Task: estimate the DFT (r2SCAN) result for SrScAl4 (space group F-43m).
Answer: 3d orbital population per Sc atom (occupied states) 1.8, occupied Sc 3d band center relative to the Fermi level -1.34 eV, 3p orbital population per Al atom (occupied states) 2.4 and occupied Al 3p band center relative to the Fermi level -2.99 eV

Task: estimate the DFT (r2SCAN) result for YScNiRu (space group P4mm).
Answer: 4d orbital population per Ru atom (occupied states) 7.5 and occupied Ru 4d band center relative to the Fermi level -1.99 eV

Q: What does DFT (r2SCAN) give for tetragonal Ir2MgLa2 (space group P4/mbm)?
A: The 5d orbital population per La atom (occupied states) is 2.3, the occupied La 5d band center relative to the Fermi level is -2.58 eV, the 4f orbital population per La atom (occupied states) is 0.2, the occupied La 4f band center relative to the Fermi level is -1.68 eV, the 5d orbital population per Ir atom (occupied states) is 8.2 and the occupied Ir 5d band center relative to the Fermi level is -2.06 eV.

Q: What does DFT (r2SCAN) give for tetragonal RhLaAsN (space group P4/nmm)?
A: The 5d orbital population per La atom (occupied states) is 1.7, the occupied La 5d band center relative to the Fermi level is -3.55 eV, the 4f orbital population per La atom (occupied states) is 0.2, the occupied La 4f band center relative to the Fermi level is -2.64 eV, the 4d orbital population per Rh atom (occupied states) is 8.4 and the occupied Rh 4d band center relative to the Fermi level is -3.53 eV.

Task: estimate the r2SCAN+rVV10 result for Tl2CmP2S7 (space group C2/m).
Answer: 6s orbital population per Tl atom (occupied states) 1.9, Tl 6s-band center vs. VBM (occupied states) -3.77 eV, 6p orbital population per Tl atom (occupied states) 0.8, Cm 6d PDOS per atom integrated over occupied states 1.8, Cm 5f PDOS per atom integrated over occupied states 7.1 and centre of the filled Cm 5f band with respect to the valence band maximum -2.47 eV

Q: What does r2SCAN+U give for triclinic MnAsO2 (space group P-1)?
A: The 2p orbital population per O atom (occupied states) is 5.0 and the occupied O 2p band center relative to the Fermi level is -5.18 eV.

Task: estimate the DFT (r2SCAN) result for trigonal PtSrAsO6 (space group P312).
Answer: 5d orbital population per Pt atom (occupied states) 7.4, occupied Pt 5d band center relative to the Fermi level -4.24 eV, 4s orbital population per As atom (occupied states) 0.7, occupied As 4s band center relative to the Fermi level -9.53 eV, 4p orbital population per As atom (occupied states) 1.1 and occupied As 4p band center relative to the Fermi level -5.83 eV

Task: estimate the r2SCAN+rVV10 result for cubic Cd3CaCs4Br12 (space group Im-3m).
Answer: 5p orbital population per Cs atom (occupied states) 6.0, Cs 5p-band center vs. VBM (occupied states) -6.55 eV, 4d orbital population per Cd atom (occupied states) 10, Cd 4d-band center vs. VBM (occupied states) -7.23 eV, 4p orbital population per Br atom (occupied states) 5.7 and Br 4p-band center vs. VBM (occupied states) -1.19 eV

Task: estimate the DFT (r2SCAN) result for trigonal Ir2Ba3H12 (space group P-3m1).
Answer: 5p orbital population per Ba atom (occupied states) 6.0, Ba 5p-band center vs. VBM (occupied states) -11.41 eV, 5d orbital population per Ir atom (occupied states) 8.2, Ir 5d-band center vs. VBM (occupied states) -1.07 eV, 1s orbital population per H atom (occupied states) 1.3 and H 1s-band center vs. VBM (occupied states) -2.20 eV

Q: What does DFT (r2SCAN) give for Sr2PdCu3As4 (space group P-4m2)?
A: The 4p orbital population per As atom (occupied states) is 4.1 and the occupied As 4p band center relative to the Fermi level is -3.46 eV.

Q: What does r2SCAN+U+rVV10 give for Ni(N2H5)2(SO4)2 (space group P-1)?
A: The 3p orbital population per S atom (occupied states) is 1.2, the S 3p-band center vs. VBM (occupied states) is -6.38 eV, the 2p orbital population per O atom (occupied states) is 4.9 and the O 2p-band center vs. VBM (occupied states) is -3.18 eV.

Q: What does DFT (r2SCAN) give for triclinic V2Nb4Ti3 (space group P-1)?
A: The 3d orbital population per Ti atom (occupied states) is 2.9, the occupied Ti 3d band center relative to the Fermi level is -1.25 eV, the 4d orbital population per Nb atom (occupied states) is 4.4, the occupied Nb 4d band center relative to the Fermi level is -1.71 eV, the 3d orbital population per V atom (occupied states) is 3.8 and the occupied V 3d band center relative to the Fermi level is -1.36 eV.

Q: What does DFT (r2SCAN) give for Ca3Ir3Si8 (space group F-43m)?
A: The 5d orbital population per Ir atom (occupied states) is 8.2, the occupied Ir 5d band center relative to the Fermi level is -3.17 eV, the 3p orbital population per Si atom (occupied states) is 2.9 and the occupied Si 3p band center relative to the Fermi level is -3.60 eV.

Task: estimate the DFT (r2SCAN) result for trigonal TaTiBiO6 (space group P-31c).
Answer: 6s orbital population per Bi atom (occupied states) 1.8, Bi 6s-band center vs. VBM (occupied states) -8.72 eV, 6p orbital population per Bi atom (occupied states) 1.1, Bi 6p-band center vs. VBM (occupied states) -4.87 eV, 3d orbital population per Ti atom (occupied states) 1.9 and Ti 3d-band center vs. VBM (occupied states) -4.28 eV

Task: estimate the DFT (r2SCAN) result for Ba2SrGa2 (space group Immm).
Answer: 5p orbital population per Ba atom (occupied states) 6.0, occupied Ba 5p band center relative to the Fermi level -14.12 eV, 4s orbital population per Ga atom (occupied states) 1.5, occupied Ga 4s band center relative to the Fermi level -5.66 eV, 4p orbital population per Ga atom (occupied states) 3.1 and occupied Ga 4p band center relative to the Fermi level -1.22 eV

Task: estimate the r2SCAN+rVV10 result for monoclinic AuCuCs4As2 (space group C2/m).
Answer: 5p orbital population per Cs atom (occupied states) 5.9, Cs 5p-band center vs. VBM (occupied states) -10.00 eV, 3d orbital population per Cu atom (occupied states) 9.8, Cu 3d-band center vs. VBM (occupied states) -2.08 eV, 5d orbital population per Au atom (occupied states) 9.7 and Au 5d-band center vs. VBM (occupied states) -4.00 eV